Task: estimate the transition-state theory on rev-vdW-DF2//r2SCAN+rVV10 result for the reaction Ru(EtCp)(dmpd) → C14H19Ru* + H* (by C-H scission; Ru(EtCp)(dmpd) = (2,4-dimethylpentadienyl)(ethylcyclopentadienyl)ruthenium) at a full inhibitor layer of butanethiol (bound by BuSH → C4H9S* + ½ H2; 6.1 per nm²) on bare Cu(111) surface (1.48 nm² slab cell, gas phase at 10 Pa) (remark: not checked against measurements; a surface atom is drawn up, over an unknown barrier; from a constrained structure, not a true saddle; includes a rearrangement of the surface; the inhibitors move aside, over an unknown barrier; with estimated vibrations).
Answer: Arrhenius Ea of the reaction from the adsorbed state at 250 °C 3.92 eV, base-10 logarithm of the unimolecular rate constant from the adsorbed state in s⁻¹ at 250 °C -23.7 and log10 of the reaction probability at 250 °C -39.8